Calculated properties

4H-SiC [No. 186], Mg–Cl complex (Mg_{Si}–Cl_{C}), 4H polytype, charge +1, on the C site with 4 Si at 1.89 Å and the Si site with 4 C at 1.89 to 1.90 Å, atom: Cl with 3 Si at 2.24 to 2.31 Å and 1 Mg at 2.33 Å, part of the defect | HSE06 ΔSCF on r²SCAN geometries (remark: such values missed their lab check, which had only other elements) | Cl 2p BE shift referenced to the chlorine-on-carbon defect with charge +3: -0.91 eV